Calculated properties

Within PBEsol, the Ce-Zr-Ni compound CeZrNi4 (F-43m) is found to have a density of states within about 0.2 eV of the Fermi level of 1.487 states/eV per atom. the Ru-Cu-Al compound Ru2CuAl (Pmn2_1) was studied in PBE, where its density of states within about 0.2 eV of the Fermi level equals 0.934 states/eV per atom. the Co-In-Bi compound Co3In2Bi2 (C2/m) was studied in LDA, where its density of states within about 0.2 eV of the Fermi level equals 0.955 states/eV per atom, its spin polarisation near the Fermi level equals -40.72 % and its largest spin moment on one atom equals 1.210 μB. Experiment gives TiC (Fm-3m) a shear modulus of 186 GPa (face centered cubic), a Young's modulus of 451 GPa (NaCl type, 298 K), a C11 of 500 GPa (NaCl structure) and a C12 of 113 GPa (NaCl structure). Within revPBE, rock salt TiC (Fm-3m) is found to have a density of states within about 0.2 eV of the Fermi level of 0.150 states/eV per atom, a mean Fermi velocity of 5.718 10⁵ m/s, a shear modulus (Hill average) of 176.5 GPa, a Young's modulus (Hill average) of 425.6 GPa, an elastic constant C11 of 489.9 GPa and an elastic constant C12 of 116.4 GPa. Within PBEsol, NbTaAsP (Imm2) (-0.8% uniaxial strain along [010]) is found to have a density of states within about 0.2 eV of the Fermi level of 0.146 states/eV per atom, an energy relative to the unstrained cell of 0.725 meV/atom and a uniaxial stress, positive in tension of -1.719 GPa. In experiments on Fe0.5Ni0.5 (alloy, Fm-3m) at ambient pressure, the ordered moment is 2.6 μB (for Fe, neutron diffraction and magnetometry). Within WC, L10 FeNi (at 6 GPa) is found to have a density of states within about 0.2 eV of the Fermi level of 0.644 states/eV per atom, a mean Fermi velocity of 4.489 10⁵ m/s, a spin polarisation near the Fermi level of -16.62 % and a largest spin moment on one atom of 2.452 μB. Within PBE, Ti2CN (P-3m1) (+2.25% uniaxial strain along [0001]) is found to have a density of states within about 0.2 eV of the Fermi level of 0.403 states/eV per atom, a mean Fermi velocity of 3.823 10⁵ m/s, an energy relative to the unstrained cell of 7.924 meV/atom and a uniaxial stress, positive in tension of 11.50 GPa. Within rev-vdW-DF2, the Ir-In compound Ir3In (Pm-3m) is found to have a density of states within about 0.2 eV of the Fermi level of 1.067 states/eV per atom, a shear modulus (Hill average) of 88.93 GPa, a Young's modulus (Hill average) of 239.3 GPa, an elastic constant C11 of 325.4 GPa, an elastic constant C12 of 224.9 GPa and an elastic constant C44 of 130.4 GPa. the Fe-Ni compound FeNi2 (Cmmm) was studied in LAK, where its density of states within about 0.2 eV of the Fermi level equals 0.655 states/eV per atom, its spin polarisation near the Fermi level equals -63.54 % and its largest spin moment on one atom equals 3.148 μB. the Ru-Co compound RuCo3 (Cmc2_1) was studied in PBE, where its density of states within about 0.2 eV of the Fermi level equals 1.271 states/eV per atom, its spin polarisation near the Fermi level equals -6.61 % and its largest spin moment on one atom equals 1.404 μB. Within SCAN, CoNiB (cobalt nickel boride) (Fmmm) is found to have a density of states within about 0.2 eV of the Fermi level of 0.524 states/eV per atom, a spin polarisation near the Fermi level of -34.97 % and a largest spin moment on one atom of 1.415 μB. LuBiO3 (lutetium bismuth oxide) (I4/mcm) was studied in WC, where its density of states within about 0.2 eV of the Fermi level equals 0.151 states/eV per atom. Within PBE, the Fe-Co compound Fe7Co (P2/m) (-0.8% biaxial strain in the (100) plane) is found to have a density of states within about 0.2 eV of the Fermi level of 0.816 states/eV per atom, a spin polarisation near the Fermi level of 29.81 %, a largest spin moment on one atom of 2.444 μB, an energy relative to the unstrained cell of 1.748 meV/atom and a mean in-plane stress, positive in tension of -2.708 GPa. WTaSi2 (tungsten tantalum silicide) (Pmc2_1) was studied in r2SCAN, where its density of states within about 0.2 eV of the Fermi level equals 0.543 states/eV per atom. Within PBE, Sn7C (P-43m) is found to have a density of states within about 0.2 eV of the Fermi level of 0.370 states/eV per atom. LaYTi2O6 (lanthanum yttrium titanium oxide) (P4/mmm) (on the lattice of LaYAl2O6) was studied in PBE, where its density of states within about 0.2 eV of the Fermi level equals 0.357 states/eV per atom. Within r2SCAN, BiCa6SiN2 (Fm-3m) is found to have a density of states within about 0.2 eV of the Fermi level of 0.489 states/eV per atom, a shear modulus (Hill average) of 47.06 GPa, a Young's modulus (Hill average) of 112.3 GPa, an elastic constant C11 of 122.1 GPa, an elastic constant C12 of 30.37 GPa and an elastic constant C44 of 47.88 GPa. Within PBEsol, FeCoPt (Imm2) is found to have a density of states within about 0.2 eV of the Fermi level of 1.112 states/eV per atom, a mean Fermi velocity of 2.738 10⁵ m/s, a spin polarisation near the Fermi level of -63.71 %, a largest spin moment on one atom of 2.719 μB, a Drude plasma energy (mean over directions) of 5.651 eV and a resistivity times mean free path, ρλ (mean over directions) of 7.293 10⁻¹⁶ Ω m². Within LDA, GdRh3B (Pm-3m) (-1.2% uniaxial strain along [001]) is found to have a density of states within about 0.2 eV of the Fermi level of 0.684 states/eV per atom, a spin polarisation near the Fermi level of -0.04 % and a largest spin moment on one atom of 6.909 μB. Within PBEsol, the La-Pt compound LaPt5 (P6/mmm) (+1.6% uniaxial strain along [1-100], other dimensions held) (remark: doubtful) is found to have a density of states within about 0.2 eV of the Fermi level of 0.739 states/eV per atom. Within LDA, SnGeC3 (R3m) is found to have a density of states within about 0.2 eV of the Fermi level of 0.096 states/eV per atom. Within LAK, ReTaS2Se2 (P-6m2) is found to have a density of states within about 0.2 eV of the Fermi level of 0.491 states/eV per atom, a spin polarisation near the Fermi level of 41.29 % and a largest spin moment on one atom of 0.879 μB. the Ag-In-Sn compound AgInSn (F-43m) was studied in PBEsol, where its density of states within about 0.2 eV of the Fermi level equals 0.303 states/eV per atom, its mean Fermi velocity equals 9.797 10⁵ m/s, its elastic constant C11 equals 55.44 GPa, its elastic constant C12 equals 56.38 GPa and its elastic constant C44 equals 1.46 GPa. SrGa2 (P6/mmm) (+1.6% uniaxial strain along [1-100]) was studied in PBE, where its density of states within about 0.2 eV of the Fermi level equals 0.459 states/eV per atom and its mean Fermi velocity equals 5.319 10⁵ m/s. Within rev-vdW-DF2, Ti2OTeCl2 (Pmm2) (on the lattice of Cr2OTeCl2) is found to have a density of states within about 0.2 eV of the Fermi level of 0.686 states/eV per atom, a spin polarisation near the Fermi level of 31.94 % and a largest spin moment on one atom of 0.585 μB. the K-Au compound KAu5 (P6/mmm) was studied in LDA, where its density of states within about 0.2 eV of the Fermi level equals 0.202 states/eV per atom. rhombohedral Sb (R-3m) (at 6 GPa) was studied in PBE (remark: doubtful), where its density of states within about 0.2 eV of the Fermi level equals 0.129 states/eV per atom. Within r2SCAN, the Ni-Al compound NiAl2 (I4/mmm) (+6.75% shear strain between [001] and [100]) is found to have a density of states within about 0.2 eV of the Fermi level of 0.289 states/eV per atom, a mean Fermi velocity of 7.283 10⁵ m/s, an energy relative to the unstrained cell of 23.82 meV/atom and a shear stress of 8.550 GPa. Within r2SCAN, V2HfTa2C5 (Immm) (+0.8% biaxial strain in the (010) plane) (remark: doubtful: the k-mesh, or the interpolation on it, may be too coarse) is found to have a density of states within about 0.2 eV of the Fermi level of 0.364 states/eV per atom. Within PBE, VSSe (P-6m2) is found to have a density of states within about 0.2 eV of the Fermi level of 0.532 states/eV per atom, a spin polarisation near the Fermi level of -35.69 % and a largest spin moment on one atom of 1.011 μB. Re2SSeTe2 (P3m1) (on the lattice of W2SSeTe2) was studied in rev-vdW-DF2, where its density of states within about 0.2 eV of the Fermi level equals 0.931 states/eV per atom and its largest spin moment on one atom equals 0.004 μB. VTiSiGe (Pmm2) was studied in PBEsol, where its density of states within about 0.2 eV of the Fermi level equals 0.666 states/eV per atom.